Computed values

With HSE06 hybrid DFT, we obtain for a Ga vacancy near the interface of SiO2 on the polar faces of GaN (5.9 Å into the GaN from interface 1, the Ga face, (0001), of GaN against SiO2, at a site bonded to 4 N) (remark: one site in one model; a metastable level; a broken-symmetry spin state; this method missed its lab check) a vertical charge transition level above the GaN VBM (charge +1 → 0) of 1.11 eV, an E$_{relax}$ after vertical transition (+1 → 0) of 0.38 eV, a vertical charge transition level above the GaN VBM (charge 0 → +1) of 0.25 eV, an E$_{relax}$ after vertical transition (0 → +1) of 0.48 eV and a ΔQ = (Σ m$_i$ ΔR_i²)^½ between charge states +1 and 0 of 2.0 amu^½ Å.